Simulation summary

YScO3 [R3]; GGA-PBEsol; formation energy: -3.5 eV/atom
La₂Zn₆Sn₂Ge [Amm2]; PET-OMat-S (machine-learned potential); formation energy: -0.4 eV/atom
zinc silicon diphosphide [P3m1]; MACE-MPA-0 (machine-learned potential); formation energy: -0.2 eV/atom [expt.: ZnSiP2 (I-42d): formation enthalpy -123.9 kJ/mol]
RuPdGe₂ [P2₁]; SevenNet-0 (machine-learned potential); formation energy: -0.4 eV/atom
In₂AlP₂Sb [P-3m1]; r²SCAN; formation energy: -0.1 eV/atom
VAg3 [Pm-3m]; MACE-MPA-0 (machine-learned potential); formation energy: 0.4 eV/atom
lanthanum aluminium oxide [C2/m]; GGA-PBEsol; formation energy: -3.3 eV/atom [expt.: La2Al2O6 (R-3c): formation enthalpy -3588 kJ/mol (298 K)]
In2SeS [R3m]; PBE+D3(BJ); formation energy: -0.5 eV/atom
alpha-gallium(III) fluoride; LDA; formation energy: -2.8 eV/atom [expt.: formation enthalpy -1164 kJ/mol, or -3.016 eV/atom]
HfZrFe₄ [P-6m2]; r²SCAN (remark: doubtful: it includes the strain energy of another functional's geometry); formation energy: -0.2 eV/atom
AgGa4 [Ccce]; GGA-PBEsol; formation energy: 0.0 eV/atom
Al2Ga2Sb3Bi [Pmm2]; PBE+D3(BJ) (remark: doubtful: it includes the strain energy of another functional's geometry); formation energy: 0.0 eV/atom